{"compound": "Mg6NPSb2", "space_group": "Fm-3m", "method": "r2SCAN", "theoretical bandgap energy [eV]": 1.1}
{"compound": "Sn2AlNbO6", "space_group": "Pmm2", "method": "r2SCAN", "volume [Å3/atom]": 13}
{"compound": "Ag3AlGa2Se6", "space_group": "C2", "method": "HSE06", "remark": "doubtful: it includes the strain energy of another functional's geometry", "mixing energy relative to AgAlSe2 and AgGaSe2 in the P-4m2 structure [meV atom⁻¹]": 0.479}
{"compound": "ZnSnBi2", "space_group": "I-42d", "system": "-0.75% uniaxial strain along [001]", "method": "r2SCAN", "remark": "without LO-TO splitting", "highest phonon wavenumber at q = 0 (without LO–TO splitting) [cm^-1]": 170}